Task: estimate the r2SCAN result for KNa$_3$Ga$_6$ [I4mm] (remark: doubtful: the cell and its end members may not have kept one structure).
Answer: E$_{mix}$ (ref. K$_2$Ga$_3$ and Na$_2$Ga$_3$, both I4/mmm) 10.08 meV per atom

Q: What does PBE give for K3NaGa6 [I4mm] (remark: doubtful: it includes the strain energy of another functional's geometry)?
A: The E$_{mix}$ (ref. K$_2$Ga$_3$ and Na$_2$Ga$_3$, both I4/mmm) is 5.148 meV per atom.